First-principles data

When Ni₂CuSn [P3m1] is calculated with MACE-MPA-0 (machine-learned potential), the lowest q = 0 optical phonon frequency ν_opt (minus sign if imaginary) is 41.65 cm^-1.
When FePtB [Fmmm] is calculated with MACE-MPA-0 (machine-learned potential), the lowest q = 0 optical phonon frequency ν_opt (minus sign if imaginary) is -55.65 cm^-1.
We ran PBE+D3(BJ) on CdI2-type MgBr₂ [P3̄m1] ((0001) biaxial strain, ε = -1%) and found that its lowest q = 0 optical phonon frequency ν_opt (minus sign if imaginary) is 93.53 cm^-1 and its average high-frequency dielectric constant is 3.456.
When SiGeO₄ [F4̄3m] is calculated with GGA-PBEsol, the lowest q = 0 optical phonon frequency ν_opt (minus sign if imaginary) is -125.6 cm^-1.
We ran GGA-PBE on ZrPtGe [F-43m] and found that its lowest q = 0 optical phonon frequency ν_opt (minus sign if imaginary) is 172.3 cm^-1.
We ran SevenNet-l3i5 (machine-learned potential) on inverse perovskite Ti₃AlN and found that its lowest q = 0 optical phonon frequency ν_opt (minus sign if imaginary) is 171.0 cm^-1.
We ran PET-OMAD-S (machine-learned potential) on Sc3In2N5 [I4/mmm] and found that its lowest q = 0 optical phonon frequency ν_opt (minus sign if imaginary) is 94.81 cm^-1.
When TiWAl₆ [P4/mmm] is calculated with EAM (force field) (remark: doubtful: it relaxed to a cell whose proportions differ from the given one's by over 8%), the lowest q = 0 optical phonon frequency ν_opt (minus sign if imaginary) is 84.98 cm^-1.